Computed values

At the r2SCAN+rVV10 level, (001)-oriented polar orthorhombic Hf₀.₅Zr₀.₅O₂ (space group Pca2_1) between short-circuited oxygen-terminated IrO₂(100) electrodes (8 cation planes thick, ordered alloy, rutile IrO2 strained to fit the film, abrupt single-domain model, polarization counted from cubic fluorite, with 1/2 O removed for each outermost cation at its top interface, polarized toward the top interface) (remark: not checked against measurements; an electrode reconstructed; the film became distorted at an interface) shows an out-of-plane zero-field polarization of the structure in the film's middle (counted from cubic fluorite) of 32.0 μC/cm², an electric displacement field in the film's middle of 27.1 μC/cm² and an out-of-plane strain in the film's middle (relative to the bulk at the same in-plane lattice) of 0.5 %. According to r2SCAN+rVV10, a shorted capacitor of tetragonal (P4mm) PbZr0.5Ti0.5O3 (001) between V(001) electrodes (16 cation planes thick, ending in (Zr,Ti)O2 below and PbO above, ordered alloy, bcc V strained to fit the film, single domain, polarized away from the top interface) (remark: not checked against measurements; the electrode is strained by up to 5.3%; an interface reacted; carriers spilled into the film in r2SCAN+rVV10, so barriers and fields reflect a pinned band edge, not the interface) has an out-of-plane zero-field polarization of the structure in the film's middle of 71.9 μC/cm² and an electric displacement field in the film's middle of 69.2 μC/cm².